In2BiSbS2 [No. 8]
functional: r2SCAN+rVV10
computed electronic band gap: 1.01 eV

KBC [No. 194]
functional: PBEsol
remark: without LO-TO splitting
top zone-centre optical mode: 925 1/cm

AgCd2GaTe4 [I-42m]
functional: MS1
computed minimum vertical band gap: 0.638 eV

Pb4Se3Te [No. 65]
functional: HSE06
computed electronic band gap: 0.64 eV

Li4SrSb2 [No. 166]
functional: PET-OMat-S (machine-learned potential)
remark: without LO-TO splitting
top zone-centre optical mode: 375 1/cm

NbTi3C2N2 [No. 139]
functional: GFN1-xTB (tight binding)
average volume per atom: 9.0 Å³ per atom

CdBeSSe [Cm]
functional: r2SCAN
average volume per atom: 20.9 Å³ per atom

SrCaSn2O6 [No. 26], using the SrCaPb2O6 cell parameters
functional: HISS
computed electronic band gap: 3.62 eV